First-principles data

HSE06 ΔSCF on r2SCAN+rVV10 geometries gives a Mo atom (in Cl2MoO2; bonded to 2 O and 2 Cl, and to 2 F of the surface) of reacted MoO2Cl2 (turned into Cl2FMoO2 (with F from the slab, on F and Sn)) on fluorinated rutile-type SnO₂(110) with 4.7 F/nm² in on-top sites and 4.7 F/nm² in bridge sites (coverage 0.78 per nm²) (remark: not checked against measurements; other products may be lower; less sure for a transition metal in a compound) a Mo 3d5/2 binding energy shift with respect to Mo bound to 2 O and 2 Cl atoms in gaseous MoO₂Cl₂ of -0.06 eV.